Calculated properties

crystal, symmetry, system, theory, remark, result
Ga4Mn, #229, temp. 600 K, r²SCAN, "metallic, and in good metals electrons carry most of the heat; the lattice part leaves out scattering by electrons, so may be too high", lattice thermal conductivity 3.8 W/(m K); κ_L (isotopically pure) 3.8 W/(m K); κ_ph with boundary scattering for 100 nm grains 3.0 W/(m K); thermal diffusivity α (lattice only) 1.6 mm²/s; isochoric heat capacity Cv 2.36 MJ/(m³ K); heat-capacity-weighted mean anharmonic linewidth relative to frequency (%) 2.8
GaAgTeS, #9, electrons as charge carriers, r2SCAN+SOC, -, S at carrier concentration 1e+18 cm⁻³ and T = 300 K -240 μV K⁻¹; S at carrier concentration 1e+19 cm⁻³ and T = 300 K -86 μV K⁻¹; S at carrier concentration 1e+20 cm⁻³ and T = 300 K -24 μV K⁻¹
rutile SnO2, P42/mnm, holes, r2SCAN+SOC, -, S at carrier concentration 1e+18 cm⁻³ and T = 600 K 643 μV K⁻¹; S at carrier concentration 1e+19 cm⁻³ and T = 600 K 446 μV K⁻¹; S at carrier concentration 1e+20 cm⁻³ and T = 600 K 253 μV K⁻¹; S at carrier concentration 1e+21 cm⁻³ and T = 600 K 101 μV K⁻¹
HgTl2SiSe4, #121, -, r2SCAN+rVV10 and r2SCAN, signs depend on the cell's orientation, piezoelectric coefficient e14 0.49 C/m²; piezoelectric coefficient e36 0.42 C/m²
In4CuSbS8, #160, electrons as charge carriers, HSE06+SOC, -, S at carrier concentration 1e+18 cm⁻³ and T = 600 K -209 μV K⁻¹; S at carrier concentration 1e+19 cm⁻³ and T = 600 K -179 μV K⁻¹; S at carrier concentration 1e+20 cm⁻³ and T = 600 K -57 μV K⁻¹
CrP2O8, #15, temp. 300 K, r²SCAN, -, ω at 50% κ_ph accumulation (100 nm grains) 106 cm⁻¹; ω at 90% κ_ph accumulation (100 nm grains) 290 cm⁻¹
Ti3O3N2, #8, -, r²SCAN, -, vibrational free energy at 50 K 76 meV per atom; vibrational free energy at 100 K 75 meV per atom; vibrational free energy at 200 K 69 meV per atom; vibrational free energy at 298 K 56 meV per atom; vibrational free energy at 600 K -17 meV per atom; vibrational free energy at 1000 K -169 meV per atom
Li6CuB4O10, P-1, -, r²SCAN, -, one-dimensional rms displacement of Li atoms at 0 K 0.083 Å; one-dimensional rms displacement of Cu atoms at 0 K 0.043 Å; one-dimensional rms displacement of B atoms at 0 K 0.054 Å; one-dimensional rms displacement of O atoms at 0 K 0.060 Å